Simulation summary

NaYZr2O6 (Amm2)
functional: r2SCAN+D3(BJ)
hole effective mass (harmonic mean over directions): 1.689 m_0